LAK on r²SCAN geometries predicts that an O atom (bonded to 1 In, 1 Ga and 2 Zn; 3.81 Å from the defect) at interstitial H (charge -1; as H on metal; nearest metals Zn at 1.8 Å, In at 2.0 Å, In at 2.4 Å, Ga at 2.7 Å and Ga at 2.7 Å) in a-InGaZnO4 (cooling rate 3 K/ps) (remark: such values missed their lab check; a learned potential made the glass; usually not the lowest form at this charge) has an electric quadrupole coupling constant C_Q of the O-17 nucleus of -2.73 MHz.